Simulation summary

According to HSE06, the (100) surface of Zr4Zn2S (C2/m) (8.9 Å film) (remark: doubtful: it includes the strain energy of another functional's geometry) has a specific surface energy of 1.89 J/m^2. At the PBEsol level, the point defect Sb_i⁰ in La2Pd4BiSb3 (P-4m2) (30-atom cell, chemical potentials of the pure elements) shows an E_form of 1.86 eV. At the r2SCAN level, a (100)-oriented surface of Cu2ZnAl2 (Pmmn) (4.1 Å thick) shows a specific surface energy of 1.33 J/m^2. According to PBEsol+U, Rb6Ag3Cr3Se2Cl16 (P1) (distant dopant pair) (remark: doubtful: the run may have ended in a false, metastable or unconverged electronic or spin state) has a cell spin magnetic moment of 11 Bohr magnetons. According to r2SCAN+rVV10, PtCu4Ni2 (P-1) has an electronic density of states near the Fermi level (within about 0.4 eV) of 0.832 states/eV per atom. At the BLYP level, a (100)-oriented surface of Ni3Fe (P4/nmm) (4.9 Å thick) shows an electronic density of states near the Fermi level (within about 0.2 eV) of 1.717 states/eV per atom, a spin polarization near the Fermi level of -80.31 % and a maximum atom-resolved spin moment of 2.889 Bohr magnetons. According to SOGGA, CuSiO3 (Pmma) (remark: not the ground state; doubtful: it includes the strain energy of another functional's geometry) has an E_form of -1.84 eV per atom. According to r2SCAN-L, the point defect V_Zn⁰ in ZrCu4Zn (F-43m) (24-atom cell, chemical potentials of the pure elements) (remark: doubtful: it includes the strain energy of another functional's geometry) has an E_form of 1.76 eV.